Y2RhIn8 (space group P4/mmm) by DFT (r2SCAN) => bulk modulus 71 GPa
Mg4Ag2Au3 (space group C2/m) by DFT (r2SCAN) => bulk modulus 87 GPa